{"compound": "Cu2 O5 Sr3", "space_group": "Immm, no. 71", "system": "(010) face, film 3.9 angstroms in thickness", "method": "vdW-DF-cx", "electron affinity [eV]": 3.36}
{"compound": "perovskite YGaO3", "space_group": "Pnma", "system": "(001) surface, 7.9 Å film", "method": "HSE06", "electron affinity [eV]": 2.74}